Calculations on a neutral Zr vacancy defect (15-fold site) in AlZr3O in Cmcm (30-atom supercell) with EV93 yield a mean density of states in a window of roughly ±0.4 eV centred on E_F of 0.654 states/eV per atom.

With WC, we obtain for a Hf-on-Cr substitution in rock salt CrN in Fm-3m (doped with 25% hafnium) (remark: not the ground state) a mean density of states in a window of roughly ±0.4 eV centred on E_F of 0.565 states/eV per atom, an electron spin polarization in an energy window around E_F of 52.70 %, a net magnetic moment of the simulation cell (spin only) of 8.093 μB and a maximum local spin moment of 2.372 μB.